Simulation summary

Calculations on Sr₄Bi₂O (space group I4mm, tetragonal) with PET-OMat-S+D3(BJ) (machine-learned potential) yield a volume per atom of 31.1 Å³ per atom.

With r2SCAN+rVV10, we obtain for CoNiAs (space group P4/nmm, tetragonal) a volume per atom of 12.0 Å³ per atom.

Calculations on Ga₄NP₂As (space group R3m, rhombohedral) with r²SCAN yield a volume per atom of 18.6 Å³ per atom.

With vdW-DF3-opt1, we obtain for YAlSn (space group P-6m2) a volume per atom of 23.4 Å³ per atom.

With LDA, we obtain for TaNb₂Mo₃ (space group Cmmm, orthorhombic) a volume per atom of 16.1 Å³ per atom.

With GGA-PBEsol, we obtain for Ti2RhCuAl2 (space group P-6m2) a volume per atom of 14.4 Å³ per atom.

With EAM (force field), we obtain for W₅Al (space group Cmmm, orthorhombic) a volume per atom of 16.3 Å³ per atom.

Calculations on La₆InAgZn₄ (space group I4/mmm, tetragonal) with r2SCAN+SOC yield a volume per atom of 27.4 Å³ per atom.

With r²SCAN, we obtain for Cs₂Na₃LiAsP (space group Pm, monoclinic) a volume per atom of 31.3 Å³ per atom.

Calculations on Ta₉Sn₂Pb (space group C2/m, monoclinic) (-3.6% biaxial strain in the (100) plane) with r²SCAN yield a volume per atom of 18.6 Å³ per atom.

Calculations on SrRhGe₂Si (space group I4mm, tetragonal) with N12 yield a volume per atom of 18.6 Å³ per atom.

With HSE06, we obtain for Mg3Hg2O5 (space group C2/m) a volume per atom of 11.4 Å³ per atom.